BaAg4Zn in P-6m2 | optB86b-vdW | density of states within about 0.4 eV of the Fermi level 0.422 states/eV per atom
BaAgSi in P213, Sr-on-Ba substitution, on 1 of 8 sublattice sites | OFR2 | density of states within about 0.4 eV of the Fermi level 0.516 states/eV per atom
Sn6Si5C in Cm | r2SCAN+SOC | density of states within about 0.4 eV of the Fermi level 0.120 states/eV per atom
Ti2V2AlN3 in P63/mmc, S-on-N substitution (next to 6 Ti), 5.56% S doping | BLYP | density of states within about 0.4 eV of the Fermi level 0.561 states/eV per atom
Ta4VC5 in I4/mmm | DFT-PBEsol | density of states within about 0.4 eV of the Fermi level 0.407 states/eV per atom
ordered YTe0.5Se0.5 in P4mm | optB88-vdW | density of states within about 0.4 eV of the Fermi level 0.529 states/eV per atom
IrNi2 in I4/mmm, Pt-on-Ir substitution, 20% Pt doping | DFT (LDA) | density of states within about 0.4 eV of the Fermi level 1.776 states/eV per atom | spin polarisation near the Fermi level -2.59 %
ordered In0.5Al0.5P0.75Sb0.25 in R3m, Te-on-Sb substitution, on 1 of 4 sublattice sites | DFT-r2SCAN | density of states within about 0.4 eV of the Fermi level 0.188 states/eV per atom
Ni5InTe in P4/mmm, I substituting for Te, 1 in 4 | DFT (LDA) | density of states within about 0.4 eV of the Fermi level 0.718 states/eV per atom
PtCoO2 delafossite | DFT-r2SCAN (remark: doubtful: two programs disagree under PBEsol) | density of states within about 0.4 eV of the Fermi level 0.184 states/eV per atom
Ni3Pt in P63/mmc | DFT-r2SCAN | density of states within about 0.4 eV of the Fermi level 1.136 states/eV per atom | spin polarisation near the Fermi level -73.01 % | shear modulus (Hill average) 77.90 GPa | Young's modulus (Hill average) 207.2 GPa | elastic constant C11 330.2 GPa | elastic constant C12 154.7 GPa
Ti3VGe4Si4 in C2, neutral H interstitial, 36 atoms/cell | DFT-r2SCAN | density of states within about 0.4 eV of the Fermi level 0.320 states/eV per atom
Be2Hf in Cmmm | DFT-HSE06 | density of states within about 0.4 eV of the Fermi level 0.430 states/eV per atom
V11Fe in C2/m, neutral vanadium vacancy (site 2 of 5), 24 atoms/cell | r2SCAN+rVV10 | density of states within about 0.4 eV of the Fermi level 1.264 states/eV per atom
AuCu4Mg2Zn2 in Imm2 | DFT-HSE06 | density of states within about 0.4 eV of the Fermi level 0.237 states/eV per atom | energy of mixing from AuCu4Zn4 and AuCu4Mg4 in the I4/mmm structure -14.45 meV/atom
Zr4PtAg in P4/mmm, Ni-on-Pt substitution, on 1 of 4 sublattice sites | DFT-PBEsol | density of states within about 0.4 eV of the Fermi level 0.660 states/eV per atom